FeAlO3 (R-3); r2SCAN+U; FM stabilisation energy with both spin configurations on a common structure -13.4 meV per magnetic atom; change in the magnetic energy difference (antiparallel minus parallel) per 1% volume increase 0.36 meV per magnetic atom; ratio of local moment magnitudes in the ferromagnetic state to those in the antiferromagnetic state 1.00; relative volume difference between parallel and antiparallel spin alignments (parallel minus antiparallel) 0.05 %; unsigned change in the stabilisation energy of parallel over antiparallel spins under +1% volumetric strain 0.36 meV per magnetic atom; magnitude of ΔV/V needed to equalise the energies of the two magnetic phases 37.1 %
CrCl3 (C2/m); r2SCAN+rVV10; FM stabilisation energy with both spin configurations on a common structure -0.1 meV per magnetic atom; change in the magnetic energy difference (antiparallel minus parallel) per 1% volume increase 0.01 meV per magnetic atom; ratio of local moment magnitudes in the ferromagnetic state to those in the antiferromagnetic state 1.00; relative volume difference between parallel and antiparallel spin alignments (parallel minus antiparallel) 0.01 %; unsigned change in the stabilisation energy of parallel over antiparallel spins under +1% volumetric strain 0.01 meV per magnetic atom; magnitude of ΔV/V needed to equalise the energies of the two magnetic phases 7.3 %
Zr2Fe3Co (R-3m); DFT (r2SCAN); FM stabilisation energy with both spin configurations on a common structure 73.7 meV per magnetic atom; change in the magnetic energy difference (antiparallel minus parallel) per 1% volume increase 3.10 meV per magnetic atom; relative volume difference between parallel and antiparallel spin alignments (parallel minus antiparallel) 2.40 %; ratio of local moment magnitudes in the ferromagnetic state to those in the antiferromagnetic state 1.19
triclinic F6NbV (P-1); r2SCAN+U; FM stabilisation energy with both spin configurations on a common structure 3.9 meV per magnetic atom; change in the magnetic energy difference (antiparallel minus parallel) per 1% volume increase -0.14 meV per magnetic atom; relative volume difference between parallel and antiparallel spin alignments (parallel minus antiparallel) -0.37 %; ratio of local moment magnitudes in the ferromagnetic state to those in the antiferromagnetic state 1.01; unsigned change in the stabilisation energy of parallel over antiparallel spins under +1% volumetric strain 0.14 meV per magnetic atom; magnitude of ΔV/V needed to equalise the energies of the two magnetic phases 11.6 %
calcite-type BO3V; r2SCAN+U; FM stabilisation energy with both spin configurations on a common structure 7.2 meV per magnetic atom; change in the magnetic energy difference (antiparallel minus parallel) per 1% volume increase -0.11 meV per magnetic atom; relative volume difference between parallel and antiparallel spin alignments (parallel minus antiparallel) -0.02 %; ratio of local moment magnitudes in the ferromagnetic state to those in the antiferromagnetic state 1.01
tetragonal F6MgNiRb2 (P4/mmm); r2SCAN+U; FM stabilisation energy with both spin configurations on a common structure -21.9 meV per magnetic atom; change in the magnetic energy difference (antiparallel minus parallel) per 1% volume increase 0.68 meV per magnetic atom; ratio of local moment magnitudes in the ferromagnetic state to those in the antiferromagnetic state 1.01; relative volume difference between parallel and antiparallel spin alignments (parallel minus antiparallel) 0.10 %; unsigned change in the stabilisation energy of parallel over antiparallel spins under +1% volumetric strain 0.68 meV per magnetic atom; magnitude of ΔV/V needed to equalise the energies of the two magnetic phases 32.3 %
trigonal Br2V (P-3m1); r2SCAN+rVV10; FM stabilisation energy with both spin configurations on a common structure -50.6 meV per magnetic atom; change in the magnetic energy difference (antiparallel minus parallel) per 1% volume increase 2.14 meV per magnetic atom; relative volume difference between parallel and antiparallel spin alignments (parallel minus antiparallel) 2.08 %; ratio of local moment magnitudes in the ferromagnetic state to those in the antiferromagnetic state 1.02; unsigned change in the stabilisation energy of parallel over antiparallel spins under +1% volumetric strain 2.14 meV per magnetic atom; magnitude of ΔV/V needed to equalise the energies of the two magnetic phases 16.2 %
K2NiF4-type K2CoF4 (I4/mmm); r2SCAN+U; FM stabilisation energy with both spin configurations on a common structure -36.3 meV per magnetic atom; change in the magnetic energy difference (antiparallel minus parallel) per 1% volume increase 1.07 meV per magnetic atom; ratio of local moment magnitudes in the ferromagnetic state to those in the antiferromagnetic state 1.01; relative volume difference between parallel and antiparallel spin alignments (parallel minus antiparallel) 0.30 %; unsigned change in the stabilisation energy of parallel over antiparallel spins under +1% volumetric strain 1.07 meV per magnetic atom; magnitude of ΔV/V needed to equalise the energies of the two magnetic phases 33.6 %
triclinic F6FeNi (P-1); r2SCAN+U; FM stabilisation energy with both spin configurations on a common structure -34.9 meV per magnetic atom; change in the magnetic energy difference (antiparallel minus parallel) per 1% volume increase 0.02 meV per magnetic atom; relative volume difference between parallel and antiparallel spin alignments (parallel minus antiparallel) 0.02 %; ratio of local moment magnitudes in the ferromagnetic state to those in the antiferromagnetic state 1.01
cubic Be4MnSc (F-43m); DFT (r2SCAN); FM stabilisation energy with both spin configurations on a common structure 79.8 meV per magnetic atom; change in the magnetic energy difference (antiparallel minus parallel) per 1% volume increase -6.15 meV per magnetic atom; relative volume difference between parallel and antiparallel spin alignments (parallel minus antiparallel) -1.42 %; ratio of local moment magnitudes in the ferromagnetic state to those in the antiferromagnetic state 1.02
tetragonal AlCrMgO4 (P4122); r2SCAN+U; FM stabilisation energy with both spin configurations on a common structure -21.3 meV per magnetic atom; change in the magnetic energy difference (antiparallel minus parallel) per 1% volume increase 1.88 meV per magnetic atom; ratio of local moment magnitudes in the ferromagnetic state to those in the antiferromagnetic state 1.01; relative volume difference between parallel and antiparallel spin alignments (parallel minus antiparallel) 0.22 %; proportion of the energy gain from antiparallel spin ordering removed by expanding the cell volume by 1% 8.8 %; energy difference EFM − E_AFM at the same geometry 21 meV per magnetic atom
cubic F6MnPb (Fm-3m); r2SCAN+U; FM stabilisation energy with both spin configurations on a common structure -94.1 meV per magnetic atom; change in the magnetic energy difference (antiparallel minus parallel) per 1% volume increase 7.55 meV per magnetic atom; relative volume difference between parallel and antiparallel spin alignments (parallel minus antiparallel) 1.01 %; ratio of local moment magnitudes in the ferromagnetic state to those in the antiferromagnetic state 1.01; proportion of the energy gain from antiparallel spin ordering removed by expanding the cell volume by 1% 8.0 %; energy difference EFM − E_AFM at the same geometry 94 meV per magnetic atom
rhombohedral Al2Co4TaTi (R-3m); DFT (r2SCAN); FM stabilisation energy with both spin configurations on a common structure 53.2 meV per magnetic atom; change in the magnetic energy difference (antiparallel minus parallel) per 1% volume increase -2.33 meV per magnetic atom; relative volume difference between parallel and antiparallel spin alignments (parallel minus antiparallel) -0.75 %; ratio of local moment magnitudes in the ferromagnetic state to those in the antiferromagnetic state 0.95
orthorhombic BrOV (Pmmn); r2SCAN+rVV10; FM stabilisation energy with both spin configurations on a common structure -16.6 meV per magnetic atom; change in the magnetic energy difference (antiparallel minus parallel) per 1% volume increase 0.44 meV per magnetic atom; relative volume difference between parallel and antiparallel spin alignments (parallel minus antiparallel) 0.39 %; ratio of local moment magnitudes in the ferromagnetic state to those in the antiferromagnetic state 1.02; unsigned change in the stabilisation energy of parallel over antiparallel spins under +1% volumetric strain 0.44 meV per magnetic atom; magnitude of ΔV/V needed to equalise the energies of the two magnetic phases 31.5 %
Tl2CoVCl6 (Fm-3m); r2SCAN+U; FM stabilisation energy with both spin configurations on a common structure 5.5 meV per magnetic atom; change in the magnetic energy difference (antiparallel minus parallel) per 1% volume increase 0.00 meV per magnetic atom; relative volume difference between parallel and antiparallel spin alignments (parallel minus antiparallel) 0.00 %; ratio of local moment magnitudes in the ferromagnetic state to those in the antiferromagnetic state 1.00
L12 FePd3 (Pm-3m); DFT (r2SCAN); FM stabilisation energy with both spin configurations on a common structure 86.4 meV per magnetic atom; change in the magnetic energy difference (antiparallel minus parallel) per 1% volume increase -0.17 meV per magnetic atom; relative volume difference between parallel and antiparallel spin alignments (parallel minus antiparallel) -0.03 %; ratio of local moment magnitudes in the ferromagnetic state to those in the antiferromagnetic state 1.23